Task: estimate the r2SCAN+rVV10 result for Pt₁₄MoV (P4/mmm).
Answer: electronic density of states near the Fermi level (within about 0.4 eV) 0.969 states/eV per atom, electron spin polarization in an energy window around EF 13.17 % and maximum local spin moment 1.446 μ_B

Q: What does PBEsol give for Ba2HfZr2O8 (C2/m)?
A: The calculated band gap Eg is 3.9 eV.

Q: What does PBEsol give for a (001)-oriented GeSi₅ surface (P2/c) (16.4 Å thick hydrogen-passivated film) (remark: doubtful: the cell's symmetry or starting geometry may have kept it from a lower structure)?
A: The calculated smallest direct gap is 0.705 eV.

Q: What does HISS give for the (11-20) surface of Sc2PAs (R-3m) (3.8 Å film) (remark: doubtful: it includes the strain energy of another functional's geometry)?
A: The surface energy is 1.3 J m⁻².

Q: What does MACE-MPA-0+D3(BJ) (machine-learned potential) give for a sheet of CaMgP2Se6 (R3) (1 layer)?
A: The cleaving energy is 0.3 J m⁻².

Task: estimate the r2SCAN result for Te-site Cl (site 2 of 2) in Sn₂AsTe (P-3m1) (1-in-9 replacement).
Answer: electronic density of states near the Fermi level (within about 0.4 eV) 0.397 states/eV per atom

Task: estimate the PET-OMat-S (machine-learned potential) result for a (100)-oriented MnAuCs₂Br₆ surface (I4/mmm) (d_slab = 15.4 Å).
Answer: surface energy 0.1 J m⁻²

Q: What does PBEsol+DMFT give for CuPt₂Co (R3m)?
A: The largest local d moment surviving at long times in the paramagnet is 1.767 μ_B and the largest equal-time local magnetic moment of any d shell is 1.950 μ_B.

Q: What does HISS give for Zn-site Fe in orthorhombic perovskite zinc metagermanate (1-in-8 replacement)?
A: The calculated gap between the highest occupied and lowest unoccupied levels is 2.927 eV, the M_tot per cell is 4 μ_B and the maximum local spin moment is 3.588 μ_B.

Q: What does HLE16 give for a neutral missing Hf atom (site 1 of 2) in a sheet of PtHf₃S₈ (36-atom simulation cell) (remark: doubtful)?
A: The M_tot per cell is 4 μ_B.

Q: What does r2SCAN give for Ta-site Cu in M'-yttrium tantalate (1-in-4 replacement)?
A: The ΔE_sub is 12.8 eV.

Q: What does r2SCAN give for a neutral La self-interstitial in TlLa₂NaTe₄ (P2/m) (32-atom supercell, referenced to the pure elements)?
A: The defect formation energy is 0.4 eV.

Task: estimate the MS1 result for the (101) surface of Rh3Si (I4/mcm) (6.5 Å film).
Answer: calculated band gap Eg 0.0 eV

Task: estimate the r2SCAN+D3(BJ)-ATM result for a (11-20)-oriented CdMgS₂ surface (R3m) (d_slab = 4.1 Å).
Answer: surface energy 0.6 J m⁻²

Q: What does r2SCAN give for InGaAl4P6 (P3m1)?
A: The a-axis length is 3.918 Å and the lattice parameter c is 19.24 Å.

Task: estimate the r2SCAN result for Se-site Cl (site 1 of 5) in Cd₈Se₅Te₃ (Pm) (1-in-10 replacement) (remark: doubtful).
Answer: ΔE_sub 0.7 eV

Task: estimate the HSE06 result for a (110)-oriented Ru₂GeSn surface (P4/mmm) (d_slab = 4.4 Å).
Answer: WF 4.6 eV

Q: What does r2SCAN+D3(BJ)-ATM give for a (11-20)-oriented AlYCO surface (R-3m) (d_slab = 5.2 Å)?
A: The calculated band gap Eg is 0.6 eV.

Q: What does PBEsol give for Hg-site Ga (3-fold site) in Sn₂Hg₃Cs₂S₈ (P-1) (1-in-6 replacement)?
A: The calculated width of the largest electronic gap close to EF is 1.359 eV and the calculated gap between the highest occupied and lowest unoccupied levels is 0.000 eV.

Q: What does r2SCAN+rVV10 give for a neutral Co antisite on the Ni site (next to 4 Co and 8 Ni) in CuNi₆Co (P4/mmm) (32-atom simulation cell)?
A: The electronic density of states near the Fermi level (within about 0.4 eV) is 0.959 states/eV per atom, the electron spin polarization in an energy window around EF is -69.63 %, the M_tot per cell is 24.54 μ_B and the maximum local spin moment is 2.028 μ_B.

Task: estimate the r2SCAN+D4 result for InNa₄Br₅ (I4/m).
Answer: V/N 28 Å³/atom

Task: estimate the SevenNet-0 (machine-learned potential) result for Ta4Pt4SiGe3 (Pm) (remark: doubtful: it relaxed to a cell whose proportions differ from the given one's by over 8%).
Answer: highest phonon frequency at q = 0 for the cell used in the calculation 389.2 cm-1

Q: What does r2SCAN give for a neutral Ag antisite on the La site in AgNi₃La₂Si₄ (P-4m2) (30-atom simulation cell)?
A: The average outward relaxation of the first-neighbor shell around the defect is -0.031 Å and the maximum host-atom displacement Δr_max is 0.132 Å.

Q: What does BLYP give for a (11-20)-oriented Al₃Cu₄ surface (R3m) (d_slab = 5.4 Å)?
A: The electronic density of states near the Fermi level (within about 0.2 eV) is 0.413 states/eV per atom.